Simulation summary

PBE+D3(BJ) predicts that BiSb₃Se₄Te₂ [No. 6] (biaxially strained by +1.5% in the (001) plane) has a computed electronic band gap of 0.22 eV.